Computed values

* CuAuSn(001) (I4/mmm, no. 139), film thickness 19.2 Å: DFT-PBEsol mean nearest-neighbour distance 2.705 angstrom, film thickness measured between the outermost atomic centers 16.96 angstrom, minimum distance between any two atoms 2.656 angstrom